Computed values

Calculations on the encounter complex for gas-phase conversion of WH(O)2Cl and BH3 into WH2(O)2 and BH2Cl by ligand exchange (S = 0) with ωB97X-D3(BJ) yield a H–B Mayer BO (additional inter-reactant bond) of 0.60 and a q_Hirshfeld (first reactant fragment) of 0.07 e.